Calculations on YScN2 (P4/mmm) with DFT-PBE yield a formation energy per atom of -1.7 eV per atom.